DFT results

detailed balance with unit sticking on RPBE//rev-vdW-DF2 gives CO2 on Al-terminated Ni2Al3(10-11) (remark: the same calculation in rev-vdW-DF2 missed its lab check on binding energies) a log10 of the desorption rate constant in s⁻¹ (200 °C) of 4.1, a log10 of the desorption rate constant in s⁻¹ (300 °C) of 6.3 and a log10 of the desorption rate constant in s⁻¹ (400 °C) of 7.8.